Calculated properties

Crystal & Case & Method & Remark & Result \\
\hline
2H-tungsten telluride & +2.4% biaxial strain in the (0001) plane, other dimensions held & r2SCAN+rVV10 & without LO-TO splitting & top optical phonon 242 cm⁻¹ \\
9R perovskite barium metasilicate & - & PET-MAD-S 1.6 (machine-learned potential) & - & volume 12 Å³ per atom \\